{"formula": "FeNb₂O₇", "sg": "C2/c", "xc": "r2SCAN+U+rVV10", "calculated density [g/cm3]": 5.22, "signed distance to the hull of all other phases (positive above) [meV atom⁻¹]": 92}